cubic TiSnPb2O6 [Fm-3m], at p = 3 GPa / PBEsol / min. optical phonon freq. at Γ (imag. as negative) -144.5 cm-1 / relative permittivity ε_r (electronic contribution, averaged over directions) 7.122
orthorhombic ordered Si0.5Ge0.5O2 [Cmmm] / rigid-ion Morse (force field) / min. optical phonon freq. at Γ (imag. as negative) 189.0 cm-1
HgSnSe2 [R-3m] / PBE / min. optical phonon freq. at Γ (imag. as negative) 56.96 cm-1
wurtzite HgS, -1.2% axial strain in the [11-20] direction / Stillinger-Weber (force field) / min. optical phonon freq. at Γ (imag. as negative) 54.51 cm-1
orthorhombic Cd2SbTaAs4 [Pmm2] / MACE-MPA-0 (machine-learned potential) / min. optical phonon freq. at Γ (imag. as negative) 32.43 cm-1
TaWMoN3 [R3], -0.75% biaxial strain in the (0001) plane / PBE / min. optical phonon freq. at Γ (imag. as negative) 159.9 cm-1
trigonal ordered AlSe0.5S0.5 [P-3m1], using the Ga2SeS cell parameters / PET-OMAD-S+D3(BJ) (machine-learned potential) / min. optical phonon freq. at Γ (imag. as negative) -51.74 cm-1
rutile CoF2, (001) in-plane biaxial strain of +1.6% / SevenNet-l3i5 (machine-learned potential) / min. optical phonon freq. at Γ (imag. as negative) 69.89 cm-1
tetragonal GaIn2P2Sb [I4mm] / PET-MAD-S 1.6 (machine-learned potential) / min. optical phonon freq. at Γ (imag. as negative) -173.0 cm-1
Heusler AlPd2Mn / PET-OMat-S (machine-learned potential) / min. optical phonon freq. at Γ (imag. as negative) 112.7 cm-1
SnBeS2 [Cm] / PBE+D3(BJ) / min. optical phonon freq. at Γ (imag. as negative) 108.7 cm-1 / relative permittivity ε_r (electronic contribution, averaged over directions) 8.578 / mean long-wavelength refractive index 2.929
rhombohedral CrCoO3 [R32] / PET-OMat-S (machine-learned potential) / min. optical phonon freq. at Γ (imag. as negative) 243.8 cm-1